Calculated properties

calcium iron tungsten oxide Ca3Fe2W2O12 (Pm, no. 6) by r²SCAN+U -> energy separation to the next valence band of the same spin 0.00 eV
mercury manganese sulfide Hg3MnS4 (Pmn2_1, no. 31) by r²SCAN+rVV10 -> Weiss constant θ -75 K
BiLa6P2Se3 (C2/m, no. 12) by r²SCAN+rVV10 -> σ_abs/V for a small spherical nanoparticle in water at λ = 400–700 nm 9.8 μm²/μm³, σ_abs/V for a small spherical nanoparticle in water at λ = 700–1350 nm 19 μm²/μm³
NH4H2PO3 (P21/c) by r²SCAN+rVV10 shifted to the HSE06 gap -> direct absorption onset at α = 1 μm⁻¹ 8.44 eV, theoretical absorption threshold measured from the band-gap energy 0.08 eV, direct absorption onset at α = 10 μm⁻¹ 8.73 eV, α at 589 nm (direct transitions only) 0.00 per μm, limiting efficiency of a 0.5-micrometre-thick solar cell based on the direct absorption spectrum 0.0 %
KTlCuCl3 (Cmcm) by r²SCAN+rVV10 -> m_e* (DOS) 0.51 m0, effective conduction band density of states (300 K) 9.2e+18 per cm³, gap to the next-higher conduction band 0.25 eV, hole eff. mass 5.0 m0, density-of-states mass m_d* for holes 4.9 m0, valence-band effective DOS at 300 K 2.7e+20 per cm³
Pt6Zn5Al (Immm) by r²SCAN -> elastic stiffness C44 85.2 GPa, elastic stiffness C55 119 GPa, elastic stiffness C66 83.4 GPa
intermetallic Ca2Ir2ZnIn3 (Cm, no. 8) by r²SCAN -> rigidity modulus 29.5 GPa, Young's modulus 77.5 GPa, negative ratio of transverse to axial strain 0.31, volumetric mass density 8.42 g/cm³, B 66.7 GPa, Ranganathan–Ostoja-Starzewski anisotropy index 1.6
EuZn(OH)4·H2O (P-1) by HSE06 -> theoretical direct band gap 1.17 eV
Na2O10Te2U (C2/m, no. 12) by r²SCAN shifted to the HSE06 gap -> static index of refraction (electronic only) 1.85, high-frequency dielectric constant ε_∞ 3.43, index of refraction at 589 nm 1.89, long-wavelength birefringence 0.073, birefringence at a wavelength of 589 nm 0.068, Abbe number (ν_d) 30
Ba6AlSb2 (P-62m) by r²SCAN+rVV10 -> net magnetization 0.09 μB per atom
intermetallic Hf4PdGa3 (Pmm2, no. 25) by r²SCAN -> Hf 5d partial density of states at the Fermi level per eV per Hf atom 0.87, Pd 4d partial density of states at the Fermi level per eV per Pd atom 0.25, Ga 4s partial density of states at the Fermi level per eV per Ga atom 0.011, Ga 4p partial density of states at the Fermi level per eV per Ga atom 0.20
IrLa4Se2Te (P2/m, no. 10) by r²SCAN+rVV10 -> elastic stiffness C11 95.6 GPa, elastic stiffness C12 41.8 GPa, elastic stiffness C13 45.6 GPa, elastic stiffness C22 119 GPa, elastic stiffness C23 52.5 GPa, elastic stiffness C33 97.4 GPa
yttrium manganese iridium phosphide Y2MnIr4P3 (P-4m2, no. 115) by r²SCAN with spin–orbit coupling -> MAE/V 4.14 MJ/m³, magnetocrystalline anisotropy energy 4.2 meV per magnetic atom
Fr2CrS2 (Ibam) by r²SCAN+rVV10 shifted to the HSE06 gap -> static index of refraction (electronic only) 2.06, high-frequency dielectric constant ε_∞ 4.23, index of refraction at 589 nm 2.19, long-wavelength birefringence 0.112, birefringence at a wavelength of 589 nm 0.128, direct absorption onset at α = 1 μm⁻¹ 2.36 eV
FeRh2Pt (Pmm2) by r²SCAN -> CIE 1976 lightness 88, a* (CIELAB colour) 1, CIE 1976 b* coordinate 0.00, C*_ab 1
K2PtTe3O12 (R-3m) by r²SCAN -> first-neighbor distance r(Te–O) 1.89 Å, first-neighbor distance r(Pt–O) 2.00 Å, first-neighbor distance r(K–O) 2.92 Å
GdCm(PO4)2 (I-4m2) by r²SCAN -> E_f -3.19 eV per atom
AgCo3Pd2Se8 (R3m) by r²SCAN -> reflectance (λ = 450 nm) 46 %, reflectance (λ = 550 nm) 48 %, reflectance (λ = 633 nm) 48 %, reflectance (λ = 650 nm) 48 %
iron sulfide Fe3S (I-4, no. 82) by r²SCAN -> resistivity–mean free path product along the worst axis 63.9 ×10⁻¹⁶ Ω m², spin polarization of the current 34 %
LiIn3Cl6 (Fm-3m) by r²SCAN+rVV10 -> first-neighbor distance r(Li–Cl) 2.49 Å, first-neighbor distance r(In–Cl) 2.50 Å
radium americium iridium oxide Ra2AmIrO6 (Fm-3m, no. 225) by r²SCAN -> E_f -2.42 eV per atom
intermetallic Y2Pd (I4/mmm, no. 139) by r²SCAN -> net magnetization 0.38 μB per atom
intermetallic TaRh2Pt (P4/mmm, no. 123) by r²SCAN -> reflectance (λ = 450 nm) 60 %, reflectance (λ = 550 nm) 62 %, reflectance (λ = 633 nm) 59 %, reflectance (λ = 650 nm) 57 %
intermetallic TbFe2Al10 (Cmcm, no. 63) by r²SCAN -> maximum atomic-sphere spin moment excluding 4f moments 0.86 Bohr magnetons, energy of the most stable non-altermagnetic spin configuration with respect to the most stable altermagnetic one -5.3 meV per magnetic atom
intermetallic Sc4MgAgGa2 (R-3m, no. 166) by r²SCAN -> Ga 4p electron count per atom (filled states) 3.0, Ga 4p-band center vs. E_F (occupied states) -2.29 eV
Sr2BiAlSe5 (Cmc21) by r²SCAN+rVV10 -> B/G 1.91, longitudinal speed of sound 3.74 km s⁻¹, transverse sound velocity 2.08 km s⁻¹, average speed of sound 2.31 km s⁻¹, T_D 229 K, κ_L,min 0.48 W/(m·K)
BiCd2PaO6 (R3) by r²SCAN with spin–orbit coupling -> SOC-induced valence-band spin splitting 23 meV, valence-band spin-splitting constant 0.24 eV Å, CB spin splitting 36 meV
barium bismuth uranium sulfide BaBi2US6 (R-3, no. 148) by r²SCAN+rVV10 -> valence-band effective DOS at 300 K 3.1e+20 per cm³, energy separation to the next valence band of the same spin 0.06 eV, E_VBM − E_VBM(opposite spin) 0.88 eV
nickel iron germanide Ni2FeGe (P4/mmm, no. 123) by r²SCAN -> reflectance (λ = 450 nm) 60 %, reflectance (λ = 550 nm) 65 %, reflectance (λ = 633 nm) 66 %, reflectance (λ = 650 nm) 65 %
V4GaC2 (Cmcm) by r²SCAN -> V 3d electron count per atom (filled states) 3.9, V 3d-band center vs. E_F (occupied states) -2.55 eV, Ga 4s electron count per atom (filled states) 1.2, Ga 4s-band center vs. E_F (occupied states) -7.35 eV, Ga 4p electron count per atom (filled states) 2.5, Ga 4p-band center vs. E_F (occupied states) -3.13 eV
intermetallic La3Ni8Al (R3m, no. 160) by r²SCAN -> reflectance (λ = 450 nm) 53 %, reflectance (λ = 550 nm) 54 %, reflectance (λ = 633 nm) 55 %, reflectance (λ = 650 nm) 55 %
intermetallic Pd12Au3Bi (P4/mmm, no. 123) by r²SCAN -> first-neighbor distance r(Pd–Au) 2.79 Å, NN Pd–Pd separation 2.79 Å, first-neighbor distance r(Pd–Bi) 2.84 Å